According to LAK on r2SCAN geometries, an O atom (bonded to 1 In and 2 Ga at 1.84 to 2.09 Å) in amorphous In-Ga-Zn oxide (In:Ga:Zn = 2:3:1) (defect-free, quenched sample 8) (remark: such values missed their lab check; a learned potential made the glass) has an oxygen-17 quadrupolar coupling C_Q of 5.03 MHz.

According to PBE0-D3(BJ)//ωB97X-D3(BJ), the gas-phase dissociative ionization e⁻ + TeMe(NiPr2) → Te(NiPr2)⁺ + CH3 + 2 e⁻ (remark: not checked against measurements; a ground state's spin is unsure) has a minimum energy thermochemically required for the reaction at 0 K of 9.11 eV.